First-principles data

When Ge substituting for Ga (site 2 of 3) in MgLa2Zn3Ga4 (space group C222) (1 in 12) is calculated with PBEsol, the substitution energy is 0.04 eV.